crystal & system & functional & remark & local moment on the Se atom (charge +3, in its PAW sphere) [μB] & local moment on the Se atom (charge +1, in its PAW sphere) [μB] \\
\hline
alpha-quartz germania & Se atom occupying an O lattice site & r²SCAN & this charge state isn't settled & 0.49 & 0.51 \\